DFT results

| compound | space group | case | method | remark | vacuum work function [eV] |
|---|---|---|---|---|---|
| ZrOsAs | P-62m | (10-10) surface, 22.7 Å film | hybrid DFT (HSE06) | - | 3.79 |
| Sr-Ir-Rh-Ga compound SrIrRh2Ga4 | R-3m | (10-10) face, thickness t = 6.1 Å | DFT (PBEsol) | - | 3.93 |
| Pt2SSe3 | - | Sb_Se defect (site 5 of 6) in a sheet, dopant: Sb, 16.7% | optB88-vdW | doubtful | 5.88 |
| ScZrGe (scandium zirconium germanide) | P4/nmm | (001) face, thickness t = 22.5 Å | HISS | - | 3.11 |
| TaSnSe4 | C2/m | sheet, 1 layer | vdW-DF-C09 | doubtful | 5.41 |
| La-Pd-Sn compound LaPd4Sn2 | I4/mcm | (101) face, thickness t = 14.6 Å | DFT (r2SCAN) | - | 4.04 |
| Th-Cd compound ThCd2 | P6/mmm | (11-20) face, thickness t = 7.5 Å | DFT (r2SCAN) | - | 3.96 |
| Ta-W compound TaW | P-1 | (001) face, thickness t = 9.1 Å | DFT (LDA) | - | 4.95 |
| ZrTe (zirconium telluride) | - | Se_Te defect in a sheet, 1/18 substitution | DFT (PBEsol) | - | 3.66 |
| Ag-Cu compound Ag8Cu | R-3 | (0001) face, thickness t = 13.8 Å | DFT (PBEsol) | - | 4.53 |
| Ca-La-Pd-Au compound CaLaPdAu | - | (110)-oriented film, about 10 Å thick, with silver in place of the outermost gold | SOGGA | - | 2.73 |
| La3ZnIn2 | P4/mmm | (110) surface, 5.3 Å film | r2SCAN+SOC | - | 2.90 |